DFT results

compound  case  method  remark  result
clean Al(100) surface after addition of 3.1 F/nm²  recoil ejection of AlF from the surface, kick along the outward normal to the group AlF as a whole with ligands that it shared with its neighbours, which has 7 Al-Al and 1 F-Al bonds to the surface and whose Al lies 3.82 Å below the highest atom, 1.27 nm² cell at 0 K, one trajectory after a recoil of 5.907 eV, the departing fragment being the kicked atoms with any ligands that hung on them, less any that have broken away  r²SCAN molecular dynamics  -  force pulling the departing fragment back at t = 10.33 fs 2.28 eV/Å; force pulling the departing fragment back at t = 21.96 fs 2.60 eV/Å; force pulling the departing fragment back at t = 37.23 fs 1.97 eV/Å; force pulling the departing fragment back at t = 53.97 fs 2.10 eV/Å; force pulling the departing fragment back at t = 76.66 fs 2.23 eV/Å; force pulling the departing fragment back at t = 115.89 fs -0.14 eV/Å
HfO2(-111) (monoclinic), bare then modified, O ⟶ 2 F at 5.3 nm⁻²  recoil ejection of HfF from the surface, kick along the outward normal to the group HfF as a whole, which has 3 Hf-O and 4 Hf-F bonds to the surface and whose Hf lies 1.86 Å below the highest atom, 1.31 nm² cell at 0 K, one trajectory after a recoil of 20.54 eV, the departing fragment being the kicked atoms with any ligands that hung on them, less any that have broken away  r²SCAN molecular dynamics  may be off, as the trajectory didn't conserve energy well  force pulling the departing fragment back at t = 113.55 fs 0.19 eV/Å; force pulling the departing fragment back at t = 142.77 fs 1.12 eV/Å; force pulling the departing fragment back at t = 171.8 fs -3.01 eV/Å; force pulling the departing fragment back at t = 198.38 fs 4.79 eV/Å; force pulling the departing fragment back at t = 234.59 fs 3.34 eV/Å
Si(111) surface capped with one H per outermost atom and then modified by adding HCl at an areal density of 3.5 nm⁻²  recoil ejection of Cl from the surface, kick along the outward normal to the Cl atom, which has 1 Cl-Si bond to the surface and is outermost, 1.15 nm² cell at 0 K, one trajectory after a recoil of 4.271 eV, the departing fragment being the kicked atoms with any ligands that hung on them, less any that have broken away  r²SCAN molecular dynamics  -  force pulling the departing fragment back at t = 10.65 fs 1.92 eV/Å; force pulling the departing fragment back at t = 23.34 fs 2.45 eV/Å; force pulling the departing fragment back at t = 38.74 fs 2.64 eV/Å; force pulling the departing fragment back at t = 71.74 fs 0.72 eV/Å; force pulling the departing fragment back at t = 124.54 fs 1.43 eV/Å; force pulling the departing fragment back at t = 210.34 fs -0.90 eV/Å
fluorinated rutile GeO2(110), with 5.6 terminal F and 5.6 bridging F per nm²  recoil ejection of GeF from the surface, kick along the outward normal to the group GeF as a whole with ligands that it shared with its neighbours, which has 4 Ge-O, 1 Ge-F and 1 F-Ge bonds to the surface and whose Ge lies 1.96 Å below the highest atom, 1.07 nm² cell at 0 K, one trajectory after a recoil of 18.0 eV, the departing fragment being the kicked atoms with any ligands that hung on them, less any that have broken away  r²SCAN molecular dynamics  -  force pulling the departing fragment back at t = 8.77 fs 8.50 eV/Å; force pulling the departing fragment back at t = 18.69 fs 6.40 eV/Å; force pulling the departing fragment back at t = 30.06 fs 5.15 eV/Å; force pulling the departing fragment back at t = 42.26 fs 4.65 eV/Å; force pulling the departing fragment back at t = 57.77 fs 4.42 eV/Å; force pulling the departing fragment back at t = 79.45 fs 1.16 eV/Å
initially bare Mo(110), then modified (added H: 1.2 per nm²)  recoil ejection of MoH from the surface, kick along the outward normal to the group MoH as a whole with ligands that it shared with its neighbours, which has 10 Mo-Mo and 2 H-Mo bonds to the surface and whose Mo lies 1.11 Å below the highest atom, 0.84 nm² cell at 0 K, one trajectory after a recoil of 7.852 eV, the departing fragment being the kicked atoms with any ligands that hung on them, less any that have broken away  r²SCAN molecular dynamics  -  force pulling the departing fragment back at t = 143.29 fs 0.80 eV/Å; force pulling the departing fragment back at t = 186.95 fs 0.00 eV/Å; force pulling the departing fragment back at t = 236.82 fs 0.23 eV/Å